Formula; Symmetry; Case; Theory; Remark; Result
hafnium titanium vanadium nitride (Hf₂TiV₂N₅); R3m, no. 160; nitrogen-site hydrogen (site 1 of 5), 1 out of 20; DFT-r2SCAN; doubtful: the cells may be in different spin or electronic states, so their differences needn't come from the stated change; net spin moment of the cell 14.61 μB
Li2SrSe2; P-3m1; neutral Sr interstitial, 30-atom cell; PBEsol0; doubtful; "net spin moment of the cell 0.500 μB; largest spin moment on one atom 0.012 μB"
L10 PtMn; -; platinum-site aluminum, 1 out of 16; HSE12s; -; net spin moment of the cell 0.000 μB
Mg3Cd2Zn2O7; Cm; neutral Mg vacancy (site 1 of 3), 42-atom cell; DFT-PBEsol; doubtful: the moment doesn't fit the electron count, so bands are partly filled on this k-mesh; "net spin moment of the cell 1.81 μB; largest spin moment on one atom 0.277 μB"
Al₂B₄N₅As; R3, no. 146; neutral native boron interstitial, 48-atom supercell; DFT (LDA); -; "net spin moment of the cell 1 μB; largest spin moment on one atom 0.140 μB"
Bi3GaO6; P21/c; N substituting for O (site 2 of 3), 1 in 24; DFT (LDA); -; "net spin moment of the cell 1 μB; largest spin moment on one atom 0.481 μB"
K₂Li₂SSe; P4mm, no. 99; sulfur-site phosphorus, 1 out of 4; rMS-RPBEl; -; "net spin moment of the cell 1 μB; largest spin moment on one atom 0.305 μB"
inverse Heusler Mn₂CoGe; F4̄3m, no. 216; germanium-site iron, 1 out of 8; DFT-r2SCAN; -; "net spin moment of the cell 74.52 μB; largest spin moment on one atom 3.822 μB"
Ag2HgSnS4; Pmn21; V substituting for Sn, 1 in 4; r²SCAN+D3(BJ)-ATM; -; "net spin moment of the cell 1 μB; largest spin moment on one atom 0.990 μB"
hexagonal WO3; P6/mmm; Hf substituting for W, 11.1% Hf; DFT-PBEsol; doubtful: the cells may be in different spin or electronic states, so their differences needn't come from the stated change; "net spin moment of the cell 0.169 μB; largest spin moment on one atom 0.014 μB"
Ag₃TaSe₂Te₂; Cmm2, no. 35; neutral tantalum vacancy, 32-atom supercell; DFT-PBEsol; doubtful: the moment doesn't fit the electron count, so bands are partly filled on this k-mesh; "net spin moment of the cell 1.433 μB; largest spin moment on one atom 0.217 μB"
wolframite-type MgMoO4; P2/c; V substituting for Mo, 1 in 4; SOGGA; -; "net spin moment of the cell 0.999 μB; largest spin moment on one atom 0.190 μB"
gallium iodide (GaI₂); C2/m, no. 12; neutral gallium vacancy, 24-atom supercell; DFT (LDA); doubtful; "net spin moment of the cell 0.357 μB; largest spin moment on one atom 0.037 μB"
ordered Hf₀.₇₅Zr₀.₂₅O₂; I4̄2m, no. 121; hafnium-site niobium (site 2 of 2), 1 out of 12; DFT-r2SCAN; -; net spin moment of the cell 1 μB
cobalt nickel selenide (Co₅NiSe₈); I4̄m2, no. 119; neutral selenium vacancy (next to 4 Co), 28-atom supercell; DFT-r2SCAN; doubtful: the cells may be in different spin or electronic states, so their differences needn't come from the stated change; net spin moment of the cell 3.909 μB
K₂SnSeTe; P1̄, no. 2; selenium-site phosphorus, 1 out of 6; r²SCAN+D3(BJ); doubtful: the moment doesn't fit the electron count, so bands are partly filled on this k-mesh; "net spin moment of the cell 0.739 μB; largest spin moment on one atom 0.066 μB"